At the r2SCAN+rVV10 level, CaGaAlSe4 in P4/nbm shows a principal component of the electric field gradient at the selenium site of -16.6 ×10²¹ V/m² and an EFG asymmetry parameter η at the Se site of 0.71.
At the DFT-HSE06 level, AlITe in C2/m shows a theoretical minimum direct band gap of 2.43 eV, a theoretical band-gap energy (incl. SOC) of 2.13 eV and a theoretical minimum direct band gap with spin-orbit coupling of 2.14 eV.
According to DFT-r2SCAN, As4VW in Cm has a density of states at the Fermi level with spin-orbit coupling of 0.28 per eV per atom.
According to DFT-r2SCAN, AuRu(PO4)2 in P-1 has a maximum sphere-projected spin moment of 1.14 Bohr magnetons.
According to DFT-r2SCAN, Nd3Cu4Sn4 in Immm has an imaginary dielectric function ε2 (interband only) at 3 eV of 17 and an imaginary dielectric function ε2 (interband only) at 5 eV of 8.9.
At the r2SCAN+rVV10 shifted to the HSE06 gap level, O in Fmmm shows a long-wavelength index of refraction of 1.55, an optical dielectric constant of 2.39, an index of refraction n for 589 nm light of 1.58, a Δn(λ → ∞) of 0.254, a birefringence value (Δn) at λ = 589 nm of 0.243 and an Abbe coefficient of 21. Experimentally, O2 (solid) has a refractive index of 1.25 (4 K).
At the DFT-r2SCAN level, Pd5Zn in Cmmm shows an imaginary dielectric function ε2 (interband only) at 3 eV of 9.8 and an imaginary dielectric function ε2 (interband only) at 5 eV of 5.3.
According to DFT-r2SCAN, Cs2KTlF6 in Fm-3m has a pressure coefficient of the band gap dE_g/dP of 55.8 meV/GPa, a theoretical slope of Eg versus the natural logarithm of volume of -1.98 eV, a theoretical dE_g^dir/d ln V of -3.05 eV and a bulk modulus B of 35.4 GPa.
According to DFT-r2SCAN, Ti3TaRu4 in I4/mmm has an average Bader volume of Ti of 9.2 Å^3, an average Bader volume of Ta of 13.3 Å^3 and an average Bader volume of Ru of 19.3 Å^3.
According to DFT-r2SCAN, Ca2Ga3Pt4Sc in P-4m2 has a maximum ρλ over the transport axes of 38.5 ×10⁻¹⁶ Ω m².
At the DFT-r2SCAN level, Cr2FeIr in Immm shows an average Bader volume of Cr of 10.8 Å^3, an average Bader volume of Fe of 11.6 Å^3 and an average Bader volume of Ir of 20.0 Å^3.
At the DFT-r2SCAN level, Ru2ZnGe in Fm-3m shows an unscreened plasma frequency of 6.88 eV, a Fermi velocity vF (rms) of 5.26 ×10⁵ m/s, a λ × ρ0 of 6.38 ×10⁻¹⁶ Ω m² and a transport spin polarisation of -5 %.
According to DFT-r2SCAN, Ga3La3Si2 in Cmcm has an average Bader volume of La of 24.5 Å^3, an average Bader volume of Ga of 23.5 Å^3 and an average Bader volume of Si of 24.7 Å^3.
At the r2SCAN+rVV10 level, C3H6MnN4O4 in Pca21 shows a principal component of the electric field gradient at the manganese site of 1.21 ×10²¹ V/m², an EFG asymmetry parameter η at the Mn site of 0.87, a magnitude of the Mn quadrupole coupling constant of 9.66 MHz and a highest pure quadrupole resonance frequency of manganese of 2.61 MHz.
According to r2SCAN+U, Ba3Cr2O6 in R-3c has a mh (∥ ab) of 28 m_e and a hole effective mass along c of 3.6 m_e.
At the r2SCAN+rVV10 level, Nd(HSeO3)(SeO3)·2H2O in P212121 shows a valence-band density-of-states effective mass of 8.8 m_e, an effective valence band density of states (300 K) of 6.6e+20 cm⁻³ and an energy separation between the two highest valence bands of 0.00 eV.
At the DFT-r2SCAN level, Rh2IrGa3 in P4/mmm shows an average Rh Bader charge of -0.65 e, an average Ir Bader charge of -0.91 e and an average Ga Bader charge of 0.73 e.
According to DFT-r2SCAN, BaGa12O19 in P63mc has a Ga–O nearest-neighbor distance of 1.84 Å and a Ba–O nearest-neighbor distance of 2.84 Å.
At the r2SCAN+U+rVV10 level, HgI3Mn in P-1 shows an unsigned on-site spin magnetic moment (Mn, w/ SOC) of 4.48 Bohr magnetons.
According to DFT-r2SCAN, FeNi5 in C2/m has a maximum ρλ over the transport axes of 9.59 ×10⁻¹⁶ Ω m² and a transport spin polarisation of 54 %.
According to DFT-r2SCAN, Sr2Pd3Sn4Bi in P-4m2 has a CIELAB lightness of 78, a CIE 1976 a* coordinate of 3, a CIE b* of 3 and a chroma in the CIE L*a*b* colour space of 5.
According to DFT-r2SCAN, MgO2Pt in Cmmm has a small-sphere absorption in water over the 400–700 nm range of 35 μm²/μm³ and a small-sphere absorption in water over the 700–1350 nm range of 5.3 μm²/μm³.
At the DFT-r2SCAN level, CNiY in P42/mmc shows a λ at the reflectance dip of 400 nm and a dip reflectivity R_dip of 41 %.
At the r2SCAN+U level, Ba2CaCr2CuF14 in C2/c shows a Cu atomic magnetic moment μ(Cu) of -0.77 Bohr magnetons and a Cr atomic magnetic moment μ(Cr) of 2.38 Bohr magnetons.